Simulation summary

CuMoWNb in F-43m, substitutional Pd impurity at the Cu site, 1 in 8 by optB88-vdW (remark: doubtful: it includes the strain energy of another functional's geometry) → ΔE_sub -0.5 eV
rock-salt NbC in Fm-3m, Sb substituting for Nb, 1 in 16 by DFT-PBEsol → ΔE_sub 5.9 eV
Zr2Pt9Sn in P4/mmm, Co substituting for Pt (site 2 of 4), 1 in 18 by DFT-r2SCAN → ΔE_sub 1.3 eV
ZrOTe in P4/nmm, substitutional I impurity at the Te site, 1 in 8 by DFT-r2SCAN (remark: doubtful: it includes the strain energy of another functional's geometry) → ΔE_sub 0.2 eV
kesterite SnZnCu2Se4, substitutional Cl impurity at the Se site, 1 in 20 by DFT-r2SCAN (remark: doubtful) → ΔE_sub 0.1 eV
InZr5 in P-62m, substitutional Hf impurity at the Zr site (next to 2 In and 10 Zr), 1 in 30 by DFT-r2SCAN → ΔE_sub 0.1 eV
Sn3Ge4 in P-1, substitutional Si impurity at the Sn site (site 3 of 3), 1 in 12 by PET-MAD-S 1.6 (machine-learned potential) → ΔE_sub 0.2 eV
ordered Cd0.5Zn0.5O in P2, substitutional Y impurity at the Zn site (site 2 of 2), 1 in 6 by WC (remark: doubtful: it includes the strain energy of another functional's geometry) → ΔE_sub -4.3 eV
SnGe in P-1, In substituting for Sn (site 2 of 3), 1 in 12 by rev-vdW-DF2 (remark: doubtful: it includes the strain energy of another functional's geometry) → ΔE_sub 0.3 eV
zinc-blende InP in F-43m, substitutional Ru impurity at the In site, 1 in 16 by DFT-HSE06 (remark: doubtful: it includes the strain energy of another functional's geometry) → ΔE_sub 1.9 eV
Ga8TeSe3S4 in Pm, substitutional P impurity at the S site (site 1 of 4), 1 in 8 by N12 (remark: doubtful: it includes the strain energy of another functional's geometry) → ΔE_sub 1.5 eV
AlInCu2Pt2Ti2 in P-4m2, substitutional Nb impurity at the Ti site (14-fold site), 1 in 8 by DFT-PBEsol → ΔE_sub 0.8 eV
Rh2IrTi3 in P4/mmm, substitutional vanadium impurity at the Ti site (next to 8 Rh and 4 Ti), 1 in 12 by r2SCAN+D3(BJ) → ΔE_sub 0.9 eV
In7As2Sb5 in P1, substitutional Cd impurity at the In site (site 1 of 7), 1 in 14 by SCAN+rVV10 (remark: doubtful: it includes the strain energy of another functional's geometry) → ΔE_sub 0.6 eV
Gd3Cu3Sb4 in I-43d, Sn substituting for Sb, 1 in 16 by DFT-PBEsol → ΔE_sub 0.7 eV
Sn2NiCa2 in C2/m, substitutional As impurity at the Sn site (9-fold site), 1 in 12 by PET-MAD-S 1.6 (machine-learned potential) → ΔE_sub -1.1 eV
Nb13Ti3 in Amm2, substitutional Mo impurity at the Ti site (next to 12 Nb and 2 Ti), 1 in 6 by DFT-PBEsol → ΔE_sub -0.3 eV
Cu4Ni4Sr3 in I-42m, substitutional Cd impurity at the Cu site, 1 in 12 by DFT-HSE06 (remark: doubtful: it includes the strain energy of another functional's geometry) → ΔE_sub -0.3 eV
antiperovskite ZnFe3C, substitutional Ga impurity at the Zn site, 1 in 8 by DFT-HSE06 (remark: doubtful: the cells may differ in a second way, such as a distortion that only some of them made, so their differences needn't come from the stated change) → ΔE_sub -1.3 eV
Ru2Ba3NaO9 in P-3m1, substitutional Ca impurity at the Ba site (site 1 of 2), 1 in 6 by DFT-HSE06 → ΔE_sub -0.3 eV
Al2Pt2FeMnTi2 in P-4m2, substitutional Ru impurity at the Fe site, 1 in 4 by DFT-r2SCAN → ΔE_sub -1.0 eV
ordered Mg0.25Cd0.75Se in P-43m, substitutional P impurity at the Se site, 1 in 16 by vdW-DF-cx (remark: doubtful: it includes the strain energy of another functional's geometry) → ΔE_sub 2.3 eV
PdFe2Nb8Sb4 in C2, substitutional Ti impurity at the Nb site, 1 in 16 by DFT-PBEsol → ΔE_sub -0.5 eV
ordered WS0.25Te1.75 in P3m1, substitutional Sb impurity at the Te site (site 1 of 7), 1 in 28 by rVV10 (remark: doubtful) → ΔE_sub 1.1 eV
hcp Co, Al substitutional, 1 in 36 by DFT (LDA) (remark: doubtful: it includes the strain energy of another functional's geometry) → ΔE_sub -0.9 eV
Ga2Ag2Se3Te in C2, substitutional S impurity at the Se site (site 1 of 2), 1 in 12 by DFT-HSE06 → ΔE_sub -0.1 eV
NbTaK2O6 in Cm, substitutional Hf impurity at the Ta site, 1 in 4 by DFT-PBEsol → ΔE_sub 0.8 eV
Zn3Pt in Pm-3m, substitutional Mn impurity at the Pt site, 1 in 8 by SevenNet-0 (machine-learned potential) → ΔE_sub 1.4 eV
Ta2WMoC4 in P3m1, Nb substituting for Ta (site 1 of 2), 1 in 8 by vdW-DF3-opt2 (remark: doubtful: it includes the strain energy of another functional's geometry) → ΔE_sub 0.1 eV
Zn2STe in Cm, Bi substituting for Te (site 2 of 3), 1 in 9 by DFT-r2SCAN → ΔE_sub 2.0 eV
InIr2Sc in P4/mmm, substitutional Pd impurity at the Ir site, 1 in 16 by DFT-r2SCAN → ΔE_sub -0.3 eV
Al5InN4As2 in R3, substitutional B impurity at the Al site (site 2 of 3), 1 in 10 by DFT-r2SCAN → ΔE_sub 3.2 eV